When Al3In2GaN2As4 [Cm] is calculated with vdW-DF (remark: doubtful: it includes the strain energy of another functional's geometry), the energy of mixing from In5GaN2As4 and Al5GaN2As4 in the Cm structure is 61.75 meV/atom. When Al2In3GaN2As4 [Cm] is calculated with DFT-PBEsol (remark: doubtful: the cell and its end members may not have kept one structure), the energy of mixing from In5GaN2As4 and Al5GaN2As4 in the Cm structure is 64.99 meV/atom.